Simulation summary

## MgTi2Sn [P4/mmm], substitutional lead impurity at the magnesium site (PbMg), 12.5% Pb
r2SCAN-L results
density of states within about 0.4 eV of the Fermi level: 0.945 states/eV per atom

## AgGaPtO4 [Imma], substitutional magnesium impurity at the silver site (MgAg), 1 in 4
GGA-PBEsol results
calculated widest gap near the Fermi level: 0.709 eV
calculated gap between filled and empty levels: 0.000 eV

## Bi2Sb4S4Te5, 2D sheet
r²SCAN results
ionization potential: 5.25 eV

## ZrAu4 [I4/mmm]
HSEsol results
remark: doubtful: a reported test of magnetic order or of stability may not show what is said of it
volume: 17.8 Å³ per atom

## barium trisulfide (BaS3) [Aea2], (100) surface, 6.8 Å film
r2SCAN+SOC results
surface energy: 0.30 J/m²

## Ge2SbSe3 [P21/m], sheet, 2 layers
r2SCAN+rVV10 results
mean distance to the nearest neighbour: 2.530 Å
height between the outermost atoms: 11.45 Å
mean spacing of the layers: 6.301 Å

## Si2CGe(010) surface [Cm], 10.0 Å film
r²SCAN results
surface energy: 1.13 J/m²

## CdSnPSb [I212121], substitutional lead impurity at the tin site (PbSn), 1 in 8
r2SCAN0 results
calculated widest gap near the Fermi level: 1.078 eV
calculated gap between filled and empty levels: 1.078 eV

## Ir5Pt(110) surface [P4/mmm], 7.7 Å film
HISS results
remark: doubtful: it includes the strain energy of another functional's geometry
surface energy: 3.48 J/m²

## AgFeF4 [Cmcm]
GGA-PBEsol results
remark: not the ground state
calculated gap between filled and empty levels: 0.000 eV

## La2Rh3Ge [P63/mmc], Sb substituting for Ge, 1 in 6
vdW-DF-C09 results
density of states within about 0.4 eV of the Fermi level: 0.670 states/eV per atom

## aluminum antimonide (AlSb) [F-43m], substitutional tungsten impurity at the aluminum site (WAl), 1 in 27
HSE06+SOC results
remark: doubtful
calculated widest gap near the Fermi level: 0.742 eV
calculated gap between filled and empty levels: 0.742 eV
measured: undoped AlSb (F-43m): band gap 1.6 eV (300 K)

## NbCo2Al3(110) surface [P4/mmm], 4.0 Å film
HSE results
work function: 4.36 eV

## AuBiO2 [P21/m]
SevenNet-0 (machine-learned potential) results
volume: 17.9 Å³ per atom

## RuRhAlSi [F-43m]
vdW-DF3-opt1 results
calculated band gap: 0.00 eV

## Si2GeSn [R3m], substitutional carbon impurity at the tin site (CSn) (site 1 of 2), 1 in 8
GGA-PBEsol results
substitution energy: 1.61 eV

## Zr3NbC4 [Cmmm], B substituting for C (next to 2 Nb and 4 Zr), 4.17% B
r²SCAN results
density of states within about 0.4 eV of the Fermi level: 0.211 states/eV per atom

## Al4PAsSb2(11-20) surface [P3m1], 8.3 Å film
DFT-LDA results
remark: doubtful: it includes the strain energy of another functional's geometry
surface energy: 0.63 J/m²

## LaCoC2 [Amm2], substitutional rhodium impurity at the cobalt site (RhCo), 1 in 8
HSE results
density of states within about 0.4 eV of the Fermi level: 0.115 states/eV per atom

## Zr3CoNi2Al3 [P-62m]
r²SCAN results
density of states within about 0.4 eV of the Fermi level: 0.642 states/eV per atom

## titanium(II) sulfide (TiS) [P63/mmc], substitutional ruthenium impurity at the titanium site (RuTi), 1 in 18
r²SCAN results
density of states within about 0.4 eV of the Fermi level: 0.665 states/eV per atom

## PbSn2HgTe4 [Pmmm], substitutional copper impurity at the tin site (CuSn), 1 in 8
r²SCAN results
density of states within about 0.4 eV of the Fermi level: 0.320 states/eV per atom

## yttrium fluoroselenide (YSeF) [P63/mmc], (10-10) surface, 10.5 Å film
vdW-DF3-opt1 results
electron affinity: 4.43 eV

## Nb2AuC [Cmcm]
optPBE-vdW results
density of states within about 0.4 eV of the Fermi level: 0.560 states/eV per atom